With r2SCAN on r2SCAN+rVV10 geometries, we obtain for a C atom (in a molecule with no bond to the surface; bonded to 2 O and C) of intact adsorbed acetic acid on (101) surface of α-cristobalite SiO2 bearing 2.4 trimethylsiloxy and 2.4 OH groups per square nanometer (surface coverage 0.61 nm⁻²) (remark: one of several forms of this termination; at best metastable, as a reacted form is lower; less sure, as electrons probably drifted into a level that the hole pulls down) a final-state Bader charge of C, including the core-hole charge of 0.50 e and a screening electrons gained by the adsorbate with the core hole (Bader count, which overstates charge transfer) of 0.14.